formula  symmetry  case  functional  remark  result
rhombohedral Al<sub>5</sub>Sb<sub>4</sub>P  R3m  -  r2SCAN+rVV10  -  mass per unit volume 3.97 g/cc; decomposition energy ΔE<sub>d</sub> (compound minus competing phases) 55 meV atom⁻¹; atomization energy per atom 3.63 eV per atom
monoclinic V<sub>2</sub>Nb<sub>3</sub>Al<sub>10</sub>Li<sub>5</sub>N<sub>20</sub>  P2<sub>1</sub>  -  r2SCAN  -  elastic shear modulus 78.9 GPa
tetragonal TiCu<sub>3</sub>NaSe<sub>4</sub>  P-42<sub>1</sub>m  -  HSE06  -  theoretical smallest direct gap 2.56 eV; mass per unit volume 4.67 g/cc; decomposition energy ΔE<sub>d</sub> (compound minus competing phases) 30 meV atom⁻¹
3R-molybdenum disulfide  -  -  Meep, on r2SCAN+rVV10 with the gap of HSE06  -  extinction ratio of the wire-grid polariser at a wavelength of 365 nm 52.7 dB; wire-grid transmittance T at λ = 365 nm 59 %
CaNiH3  Pm-3m  -  r2SCAN  -  difference in %R between polarizations (λ = 555 nm) 0 points
triclinic NbAlMnO<sub>5</sub>  P-1  -  r2SCAN+U  without LO-TO splitting  highest Γ-point phonon frequency 929 cm^-1
cubic Os<sub>2</sub>ScSb  Fm-3m  -  r2SCAN  -  mass per unit volume 14.01 g/cc; atomization energy per atom 5.91 eV per atom; density of states at the Fermi level 0.011 per eV per atom
hexagonal MoSiN<sub>4</sub>  P-6m2  -  G0W0 from r2SCAN (with r2SCAN's spin-orbit coupling added)  -  theoretical smallest direct gap from G0W0 with spin-orbit coupling 2.57 eV; theoretical minimum direct gap minus fundamental gap from G0W0 with spin-orbit coupling 0.64 eV
rhombohedral SiC (silicon carbide)  R-3m  temperature: 900, bands: hse06, doping: 19  Boltzmann transport with scattering in proportion to the density of states (r2SCAN's bands fitted to HSE06's, with spin-orbit coupling)  -  n-type Seebeck coefficient S (10¹⁹ cm⁻³, 900 K, DOS-proportional scattering) -475 μV/K; Seebeck coefficient at 900 K and a hole concentration of 10¹⁹ cm⁻³ (scattering rate proportional to the DOS) 324 μV/K
tetragonal IrInS<sub>3</sub>  I4<sub>1</sub>/amd  -  PBEsol  -  ΔH<sub>f</sub> -0.51 eV per atom
tetragonal NiBa<sub>3</sub>O<sub>4</sub>  P4<sub>2</sub>/mmc  -  r2SCAN+U  -  elastic shear modulus 45 GPa; Young's modulus (Y) 116 GPa
tetragonal Hf<sub>2</sub>CO  P4/mmm  -  r2SCAN  -  mass per unit volume 13.33 g/cc; decomposition energy ΔE<sub>d</sub> (compound minus competing phases) 225 meV atom⁻¹; atomization energy per atom 7.62 eV per atom; density of states at the Fermi level 0.32 per eV per atom
GdAu3O6  P-3m1  -  HSE06  -  cell volume per atom 14.6 Å³/atom
monoclinic P<sub>2</sub>Se<sub>3</sub> (diphosphorus triselenide)  P2<sub>1</sub>/c  temperature: 600, bands: hse06, doping: 21  Boltzmann transport with scattering in proportion to the density of states (r2SCAN's bands fitted to HSE06's, with spin-orbit coupling)  -  S (n-type, 10²¹ cm⁻³, 600 K, 1/τ ∝ DOS) -111 μV/K; Seebeck coefficient α with DOS-proportional scattering at a p-type doping level of 10²¹ cm⁻³ and 600 K 106 μV/K
K2ZnMo2O8  P-4  gap: G0W0  G0W0 from r2SCAN  -  theoretical G0W0 direct quasiparticle gap 6.80 eV
orthorhombic Cs<sub>5</sub>GeSbAs<sub>2</sub>  Pnma  -  HSE06  -  theoretical smallest direct gap 1.11 eV; mass per unit volume 4.24 g/cc